Simulation summary

compound, space group, system, functional, work function [eV]
Ti2ReOs, Fm-3m, (111) surface, r2SCAN+rVV10, 4.09